crystal & symmetry & theory & result \\
\hline
monoclinic MnPd4Pt & P2/m, no. 10 & r²SCAN & principal component of the electric field gradient at the platinum site 3.93 ×10²¹ V/m²; quadrupole asymmetry parameter for platinum 0.72 \\
Cr2RuIr9 & P4/mmm & r²SCAN + spin-orbit coupling & Cr orbital magnetic moment (spin quantization axis along a) 0.058 Bohr magnetons \\